We ran r²SCAN on Y on Ge's site next to Y on Ge's site in α-quartz GeO2 in P3121 (remark: Y_Ge–Y_Ge(-2) is lower with its parts further apart; Y_Ge–Y_Ge(-2) may not be converged; Y_Ge can rearrange into a lower defect) and found that its association energy ((Y_Ge-Y_Ge)^-2 from Y_Ge^-1 + Y_Ge^-1, energy released on pairing) is -0.15 eV.
We ran r2SCAN with HSE06 band edges on N on O's site in Sb2O3 in Pccn (site 8e at 0.15 0.06 0.86, in the growth that favours it most) and found that its formation energy with the Fermi level at midgap is 2.00 eV.
We ran r²SCAN on amorphous Ni69Si19Mg12 (remark: a learned potential made the glass; the density missed its lab check) and found that its mean coordination by solid-angle shells is 12.070 and its mean bond length by solid-angle shells is 2.531 Å.
When tetragonal Rb2Cu(O2)Cl4 in I4/mmm, no. 139 is calculated with r2SCAN+rVV10, the calculated E_g (direct) is 1.42 eV.
When n-type conduction in tetragonal ZrCuSiAs in P4/nmm, no. 129 is calculated with HSE06+SOC, the (PF/τ)_max (600 K) is 3.6 ×10¹⁰ W/(m K² s) and the (PF/τ)_max (900 K) is 6.2 ×10¹⁰ W/(m K² s).
When orthorhombic CaLaCr2O6 in Pmn21, no. 31 is calculated with r²SCAN, the Curie–Weiss temperature is -117 K.
We ran r2SCAN with HSE06 band edges on Al_Ti in orthorhombic In2TiO5 in Pnma, no. 62 (growth conditions giving the lowest defect formation energy) (remark: further charges may be stable) and found that its formation energy with the Fermi level at midgap is 1.13 eV.
We ran r²SCAN on rhombohedral Cs3(B12H12)Cl in R-3m, no. 166 (300 K) and found that its intragranular κ_lat along the a axis (grain size 100 nm) is 0.42 W/m-K, its b-axis κ_ph within one 100 nm crystallite is 0.42 W/m-K and its lattice thermal conductivity κ_L of an individual 100 nm crystallite along the c axis is 0.45 W/m-K.